Simulation summary

HSE06 gives Mo on W's site in free-standing monolayer 2H-WSe2 (remark: not checked against measurements) a charge-neutral formation energy with respect to bcc molybdenum and bcc tungsten of -0.38 eV. rev-vdW-DF2//r2SCAN+rVV10 predicts that the reaction ZrBr2* + 2 F* → Zr vacancy + ZrF2Br2(g) at a top Zr atom (originally bonded to 6 F) on β-ZrF₄(100) surface (1.54 nm² cell) (remark: not checked against measurements; a state may be metastable) has a ΔE_des of the etch product of 2.31 eV. RPBE ΔSCF on r2SCAN+rVV10 geometries predicts that a Cl atom (bonded to W; Cl-W 2.31 Å) of intact adsorbed WCl5 on Ir(111)-(2×2) with 0.25 ML of O in fcc sites (coverage 0.98 per nm²) (remark: its lab check passed, but had no case like this; a bond of the surface opens) has an E_B(Cl 2p3/2) (E_F = 0, calibrated to one experimental line) of 197.88 eV. r2SCAN ΔSCF on HSE06 geometries predicts that a Ge atom (bonded to 4 Ge at 2.39 to 2.44 Å; 3.3 Å into the Si0.5Ge0.5 from the Si0.5Ge0.5/SiO2 interface at the channel's upper face) in a stack of HfO₂/SiO₂ on strained Si₀.₅Ge₀.₅(001) with the in-plane lattice constant of Si (remark: atoms' shifts narrowly missed their lab check; one small model of the interface; the alloy is an ordered stand-in) has a Ge 2p binding energy shift relative to the average inside the Si₀.₅Ge₀.₅ layer of -0.03 eV. ωB97M-V//ωB97X-D3(BJ) gives the gas-phase reaction e + GeI → Ge⁺ + I + 2e (remark: not checked against measurements) a thermochemical threshold E_th(0 K) of 10.43 eV. ωB97M-V/SMD//B3LYP-D4 gives Sc-O bond breaking by H2O in the water-solvated Sc(OH)₂(H₂O)-OSc(OH)₂(H₂O) cluster model of Sc₂O₃ (3 further explicit waters, in pure water, hydrolysis) (remark: this method missed its lab check; includes the metal's uptake of water; the metal may hold too few waters; forms with a further bridge, which can be much lower, were left out) a ΔE_el(separated reactants → reactant complex) of -126.4 kJ/mol, an electronic energy change from isolated reactants to the transition state for scandium–oxygen bond cleavage of -79.4 kJ/mol and a ΔE_el(separated reactants → product complex) of -104.8 kJ/mol. transition-state theory on rev-vdW-DF2//r2SCAN+rVV10 (no better than guessing on published processes) predicts that the initial uptake of MoO2Cl2 after the inhibitor acetylacetone (enol) (100 Pa; a full layer wherever it stays) on natively oxidised tungsten (modelled by amorphous WO₃ with 4.1 OH per square nanometre) against amorphous HfO₂ with 6.7 OH per square nanometre (precursor at 10 Pa) (remark: this method missed its lab check on sticking probabilities; first steps on ideal surfaces, not a film's selectivity; one patch of a glass that a learned potential made; the limits are for a further step that takes 1 s or no time; this approach missed its lab check on selectivity; uptake on HfO2 is rough; uptake on oxidised W is rough) has a lower bound on log10 of the oxidized W:HfO₂ uptake-rate ratio at 250 °C of 5.8 and an upper bound of the log10 uptake-rate ratio of oxidised W to HfO₂ at 250 °C of 8.0. PBEsol on HSE06 geometries predicts that an Al vacancy adjacent to Ge replacing Al in sapphire (Al₂O₃) (charge -1, spin 1/2, about C1 symmetry, nucleus: Al with 6 O at 1.91 to 1.93 Å, part of the defect, 3.75 Å from the atom with the most spin) (remark: the isotropic part lacks core polarization) has a ²⁷Al isotropic hyperfine coupling constant of -0.66 MHz and a ²⁷Al dipolar hyperfine coupling b (A_∥ = a_iso + 2b) of 0.27 MHz. PBEsol predicts that polar orthorhombic (Pca21) ZrO2 with Mn on 6.25% of the cation sites and compensating vacancies on 3.12% of the O sites (stress-free, one quasi-random Zr30Mn2O62 cell, uniform polarization reversal through the tetragonal structure) (remark: not checked against measurements) has an energy of the polarization-reversed state with respect to the starting state, for a fixed dopant arrangement of 16.6 meV per formula unit and a half of the polarisation reversal 2P_s along the c-axis of 45.9 μC cm⁻². DD-r2SCAN gives O in an interstitial position adjacent to O in an interstitial position in beta-Si₃N₄ (No. 176) (in its lowest form at each charge) (remark: not checked against measurements) a transition level ε(-/2-) measured from the VBM of 3.15 eV, a rate of change with pressure of E_T − E_V for the (-1/-2) level of -1 meV/GPa and a pressure coefficient of E_C − ε(-1/-2) of 15 meV/GPa. ωB97M-V/SMD//B3LYP-D4 with no outer waters gives [In(C₃H₂O₄)(H₂O)₄]⁺(aq) + C₃H₂O₄²⁻(aq) ⇌ [In(C₃H₂O₄)₂(H₂O)₂]⁻(aq) + 2 H₂O (ligand, in any protonation state: malonate) (remark: this method missed its lab check; the method's mean absolute error on like measurements is 8.1 log units; a structure keeps a stray imaginary mode) a log10 K_assoc at T = 25 °C of 17.9 and a standard free energy of reaction (ΔG°_r, 25 °C) of -102.2 kJ/mol. HSE06 predicts that P replacing O in alpha-quartz SiO₂ (net spin 1 μB at charge +4 and 0 μB at charge +3, in a metastable form at charge +3) (remark: it has rearranged away from the named sites; one charge is never the lowest (negative U); a lower electronic state was found; an unsure charge correction) has a generalized coordinate change ΔQ, charge states +4/+3 of 2.38 amu^½ Å and a maximum displacement of any atom between the q = +4 and q = +3 geometries of 0.23 Å. harmonic transition-state theory on RPBE//rev-vdW-DF2 predicts that decomposition of adsorbed Ru(CH₂CHCHCH₂)(CO)₂ to adsorbed Ru(CH₂CHCHCH₂)(CO) and adsorbed CO on the Ru(0001) surface has a base-10 logarithm of the forward reaction rate constant in s⁻¹ at 200 °C of 10.4, a base-10 logarithm of the forward reaction rate constant in s⁻¹ at 300 °C of 10.9, a base-10 logarithm of the forward reaction rate constant in s⁻¹ at 400 °C of 11.2 and a log10 of the reverse rate coefficient in s⁻¹ per surface site at 300 °C, for unit coverages of the reacting species of 7.4. rev-vdW-DF2 gives Ti3P-type Ta₃Si an enthalpy of formation at 298 K (harmonic approximation) of -0.412 eV atom⁻¹. ωB97X-D3(BJ) gives gaseous SnF4(NCMe)⁺ (doublet, rearranged, cation of: (acetonitrile)tetrafluorotin) a zero point energy (ZPE) of 1.533 eV. rev-vdW-DF2//r2SCAN+rVV10 predicts that the reaction In(CH3)3(g) + H* → In(CH3)2* + CH4(g) (exchange with a surface group; the molecule's C atom bonds to the surface group's H atom, and the rest of the molecule stays on the surface) at a surface N adatom on H-terminated AlN(0001)-(2×2) with N adatoms (1.00 nm² cell) (remark: not checked against measurements) has an E_ads before reaction (negative = bound) of -0.91 eV, a reaction energy from separated reactants to separated products of -0.86 eV, a pre-desorption reaction energy, from separated reactants to adsorbed products of -0.98 eV and an energy of desorption of the gaseous product of 0.13 eV. optB88-vdW on rev-vdW-DF2 geometries gives an ordered monolayer of the carboxylic acid C19H38O2 (R-COOH → RCOO* + ½ H2, R = octadecyl) on bare Ag(111) (remark: not checked against measurements; a small difference, which magnifies errors) a reaction energy ΔE_r per molecule inserted into the monolayer (from 3.97 to 4.63 molecules/nm², negative if downhill) of -2.3 eV and a reaction energy ΔE_r per molecule inserted into the monolayer (from 4.63 to 5.56 molecules/nm², negative if downhill) of -2.9 eV. DD-PBE0 gives nitrogen substituting for oxygen in amorphous indium gallium zinc oxide (In:Ga:Zn = 10:1:1) (Fermi level at the conduction band minimum, against ½N2 and ½O2) (remark: a learned potential made the glass; not checked against measurements, and a related check on crystals missed; a single hole may be bound too weakly) a standard deviation of the site-dependent formation energy for the charge state q = 0 of 0.22 eV. ωB97M-V without VV10//ωB97X-D3(BJ) predicts that gaseous Rh(acac)(chd) (name: (acetylacetonato)(1,3-cyclohexadiene)rhodium) has a dipole moment μ of 0.22 D. r2SCAN predicts that 4H-SiC (P63mc) with N on 2.78% of the C sites (1.3×10²¹ cm⁻³) (periodic array of neutral dopants, site beside 4 Si (hexagonal), at the undoped r2SCAN lattice, site symmetry 3m) (remark: not checked against measurements; another form is close in energy, and other methods may prefer it) has a SOC-induced change in E_F − E_CBM (undoped host, rigid-band approximation, same electron concentration) of 0.000 eV. r2SCAN predicts that MoGe2 (Pnma) (r2SCAN structure, axes b < a < c) has a Fermi velocity averaged over the Fermi surface of 3.47 ×10⁵ m/s. r2SCAN ΔSCF predicts that a random atom in amorphous GaZnO_x (Ga/Zn = 5/1) (defect-free) (remark: not checked against measurements; a learned potential made the glass) has a shift in O 1s core-electron binding energy (ΔCEBE) from the O average of the film without defects, maximum of 16 sites of 0.82 eV, a 1σ scatter in ΔE_B(O 1s) over 16 sites of 0.50 eV, a chemical shift of the O 1s binding energy with respect to its average in the defect-free film, averaged over the 4 O atoms bound to 2 Ga and 1 Zn of -0.03 eV, an average O 1s binding energy shift of the 7 O atoms coordinated by 3 Ga, with respect to the O average in the defect-free film of 0.30 eV, a ΔE_B(Zn 2p) relative to the Zn average in the defect-free film (mean of 4 sites) of -0.35 eV and a Zn 2p core-level shift (CLS) from the mean Zn 2p BE of the defect-free film, minimum across 4 sites of -0.54 eV. r2SCAN + harmonic transition-state theory predicts that regular Si-O bond near the a-SiO₂/a-InGaZnO₄ interface (0.1 Å into the amorphous InGaZnO4 from interface 2, total charge 0, reaction: Si-O + HF → Si-F + H-O) (remark: one path at one site in one model; may include a change elsewhere in the stack; only H's modes are counted, with one too many at the saddle; no tunnelling; not checked against measurements) has a forward H/D kinetic isotope effect at 125 °C of 1.0, a forward H/D kinetic isotope effect at 400 °C of 1.0, a deuterium kinetic isotope effect (k_H/k_D) for the backward reaction at 125 °C of 1.3 and a deuterium kinetic isotope effect (k_H/k_D) for the backward reaction at 400 °C of 1.2. PBEsol gives Pca21-phase HfO₂ in which Zr fills adjacent cation planes normal to a in turn, on 25% of the cation sites (stress-free, Hf24Zr8O64 cell, uniform polarization reversal with the polar and spacer layers swapping roles) (remark: the same calculation in r2SCAN+rVV10 missed its lab check; another path to the same state is lower; real films switch at far lower fields) an intrinsic coercive field from max. dE/dP along the path, forward switching of 16.8 MV/cm and an intrinsic coercive field for backward switching, from the steepest slope of the energy path of 16.8 MV/cm. PBEsol predicts that the Σ11 (113)[1-10] symmetric tilt grain boundary in rock-salt MgO (remark: from thin grains and few k-points, so it can be tenths of an eV off; the two grains' band edges are offset, which narrows the gap) has a highest occupied state energy referenced to the bulk valence-band maximum of -0.05 eV and a lowest empty level referenced to the bulk CBM of -0.51 eV. r2SCAN predicts that an O atom (of a hydroxyl; neighbours Ga at 1.91 Å (which has 5 O), In at 2.23 Å (6 O), Zn at 2.24 Å (6 O); H at 0.994 Å; 0.99 Å from the defect) at interstitial H (charge +1; as a hydroxyl; nearest metals Ga at 2.3 Å, Zn at 2.5 Å, In at 2.6 Å, In at 2.9 Å and Ga at 2.9 Å) in amorphous In-Ga-Zn-O (In:Ga:Zn = 1:3:6) (remark: such values missed their lab check; a learned potential made the glass) has a C_Q(¹⁷O) of -5.40 MHz and a η (EFG) of 0.54. dielectric-dependent range-separated hybrid r2SCAN predicts that Zr_i (intralayer) in free-standing monolayer 1T-ZrSe₂ (remark: a shallow level, mostly set by the cell's size; depends on the cell's size; such values missed their lab check) has a transition level ε(2+/+) measured from the VBM of 1.08 eV, a transition level ε(2+/+) measured down from the CBM of 0.74 eV and a defect level ε(+2/+1) with respect to the vacuum level of -5.42 eV. rev-vdW-DF2 gives the reaction MoO2Cl2* → MoOCl2* + O* on Mo(111) (remark: this method puts whole depositions too far uphill) a reaction energy for separately adsorbed reactants and products of -0.16 eV. PBEsol on r2SCAN+rVV10 geometries predicts that the rutile polymorph of TiO₂ ((101) film at -0.5% biaxial strain, space group P21/c, the ideal rutile cell's axes) (remark: this method missed its lab check) has an aa component of the electronic dielectric tensor of 7.44, a clamped-ion permittivity along the b axis of 7.43 and a high-frequency dielectric constant along c of 8.82. B3LYP-D4/C-PCM predicts that the aqueous cleavage of the Ga-O bond of [Ga(OH)3-OSi(OH)3]⁻ (a cluster model of a silicate of Ga) by OH⁻ (3 further explicit waters, etchant at 1 mol/L, hydrolysis) (remark: this method missed its lab check; continuum solvation is poor at so high a charge; the metal has fewer neighbors than in many solids, so may react far more easily than its film; the metal may hold too few waters; ωB97M-V's barriers on metals are below measured ones; forms with a further bridge, which can be much lower, were left out) has a free energy rise between the two structures that determine the ωB97M-V barrier (25 °C) of 45.7 kJ/mol. r2SCAN+rVV10 predicts that acetylacetone (enol) adsorbed on Co(0001), with a full layer of H in fcc hollows (coverage 1.19 per nm², intact) has a d_min(O_ads···Co_surf), nonbonded of 3.50 Å. ωB97M-V/SMD//B3LYP-D4 with 12 explicit outer waters and a learned potential's vibrations gives the aqueous conversion of [Si(C3H2O4)(OH)3]⁻ (trigonal bipyramidal, singlet, ligand bound by 2 carboxyl O) to [Si(C3H2O4)(OH)3]⁻ (tetrahedral, singlet, ligand bound by 1 carboxyl O) (ligand, in any protonation state: malonate) (remark: not checked against measurements; unsure by about 10 kJ/mol) a standard ΔG at 25 °C of 24.0 kJ/mol.